Simulation summary

r2SCAN meta-GGA predicts that FeB-type MnB (+2% biaxial strain parallel to (100)) has a longest distance from Mn to its first shell of neighbours of 2.266 Å and a strain normal to the (100) plane of -1.560 %.
r2SCAN meta-GGA gives MnCo [Pmma] a longest distance from Mn to its first shell of neighbours of 2.463 Å.